Computed values

NH₂/NH-terminated amorphous Si₃N₄ (4.3 NH₂/nm², 4.3 NH/nm²), (tert-butyl)phosphine adsorbed, supercell area of 1.16 nm² by r²SCAN+rVV10 (remark: one patch of a glass that a learned potential made; the slab has a lower form) => shortest distance from the molecule's P to the surface's H 2.58 Å, sum of the Bader net atomic charges over the adsorbed molecule 0.01 e
H-terminated Si₀.₅Ge₀.₅(100)-(2×1) (one H per dimer atom), PH3 adsorbed, supercell area of 1.22 nm² by r²SCAN+rVV10 (remark: one random arrangement of the alloy) => shortest distance from the molecule's P to the surface's H 2.93 Å